DFT results

N_O in low-density a-InGaZnO$_{4}$ (4.75 g/cm³), O site with Ga–O = 1.82 Å and In–O = 2.07, 2.17 Å before defect formation | HSE06 (relaxed in HSE06) (remark: a learned potential made the glass; not checked against measurements, and a related check on crystals missed; one site in one model) | trap depth E$_{c}$ − E$_{t}$ (0/+): 1.69 eV | trap depth E$_{c}$ − E$_{t}$ (-/0): 0.45 eV | trap level E$_{t}$ − E$_{v}$ (-/+): 1.69 eV | trap level E$_{t}$ − E$_{v}$ (0/+): 1.08 eV | trap level E$_{t}$ − E$_{v}$ (-/0): 2.31 eV
F_O in amorphous In-Ga-Zn-O (In:Ga:Zn = 1:3:2), site: O, original bonds: O–Ga 1.82 Å, O–Ga 1.88 Å, O–Zn 1.94 Å | HSE (remark: a learned potential made the glass; not checked against measurements; one site in one model; the ion has left its site, so it's more like an interstitial near a neutral vacancy) | trap depth E$_{c}$ − E$_{t}$ (-/+): -0.27 eV
O interstitial in amorphous In-Ga-Zn-O (In:Ga:Zn = 1:2:1), at a site where it rests at charge 0 as a peroxide ion, with O bonded to In at 2.14 Å, In at 2.20 Å, and O bonded to Zn at 2.01 Å, Zn at 2.21 Å, In at 2.25 Å | HSE (remark: a learned potential made the glass; not checked against measurements, and a related check on crystals missed; a single hole may be bound too weakly; one site in one model) | trap depth E$_{c}$ − E$_{t}$ (-/0): 0.22 eV | trap depth E$_{c}$ − E$_{t}$ (2-/-): 1.43 eV | trap level E$_{t}$ − E$_{v}$ (-/0): 2.55 eV | trap level E$_{t}$ − E$_{v}$ (2-/-): 1.34 eV
self-trapped holes (a peroxide at charge +2) in amorphous In-Ga-Zn oxide (In:Ga:Zn = 2:1:2), on atoms within a few Å of an O site at the top of the valence band, originally bonded to Ga at 1.90 Å, Zn at 1.94 Å, Zn at 2.04 Å, In at 2.11 Å | HSE (remark: a learned potential made the glass; not checked against measurements, and a related check on crystals missed; a single hole may be bound too weakly; one site in one model; includes a lasting rearrangement of the glass) | trap depth E$_{c}$ − E$_{t}$ (+/2+): 1.32 eV | trap depth E$_{c}$ − E$_{t}$ (0/+): 1.90 eV | trap level E$_{t}$ − E$_{v}$ (+/2+): 1.07 eV | trap level E$_{t}$ − E$_{v}$ (0/+): 0.50 eV